{"formula": "4H-carborundum", "case": "Hf on the C site, 4H crystal, +2 charged defect, Hf relaxes away from the C h-site, interstitial-like with an adjacent vacancy", "xc": "r²SCAN", "Hf off-centering distance d_off [Å]": 1.50}